DFT-PBEsol predicts that Ga2AlB2P5 (R3m) (R3m order with 29% unlike pairs) has a total energy with respect to the R3m configuration with 14% unlike-atom pairs of 6.817 meV atom⁻¹.

DFT-PBEsol predicts that Cd5 S1 Se1 Te3 (R3m, no. 160) (R3m-type order, 7% pairs of dissimilar atoms) has a total energy with respect to the R3m configuration with 14% unlike-atom pairs of -0.075 meV atom⁻¹.

GFN1-xTB (tight binding) predicts that GaAl3BAs5 (R3m) (R3m order with 29% unlike pairs) (remark: doubtful: it includes the strain energy of another functional's geometry) has a total energy with respect to the R3m configuration with 14% unlike-atom pairs of -8.961 meV atom⁻¹.